Q: What does rev-vdW-DF2 give for Pd in place of one Al atom 2.1 Å below the Al/Co-terminated CoAl(110) surface (remark: magnetic, but relaxed without spin)?
A: The Pd z-coordinate relative to the top atoms of the clean slab (positive towards vacuum) is -2.09 Å, the off-site displacement of Pd is 0.03 Å, the d_min(Pd–Co) is 2.46 Å, the d_min(Pd–Al) is 2.81 Å, the AIM atomic charge q_Pd is -0.68 e and the maximum displacement of the host atoms is 0.12 Å.

Q: What does rev-vdW-DF2 give for Pd in place of one Ni atom 4.4 Å below the Ni-terminated δ-Ni2Si(100) surface (axes b < a < c)?
A: The Pd z-coordinate relative to the top atoms of the clean slab (positive towards vacuum) is -4.34 Å, the off-site displacement of Pd is 0.07 Å, the d_min(Pd–Si) is 2.42 Å, the d_min(Pd–Ni) is 2.60 Å, the AIM atomic charge q_Pd is -0.52 e and the maximum displacement of the host atoms is 0.21 Å.

Q: What does rev-vdW-DF2 give for one Pd atom replacing one Al atom 4.7 Å under the Al-terminated (001) face of theta-phase CuAl2?
A: The Pd z-coordinate relative to the top atoms of the clean slab (positive towards vacuum) is -4.69 Å, the off-site displacement of Pd is 0.25 Å, the d_min(Pd–Al) is 2.52 Å, the d_min(Pd–Cu) is 2.71 Å, the AIM atomic charge q_Pd is -1.15 e and the maximum displacement of the host atoms is 0.19 Å.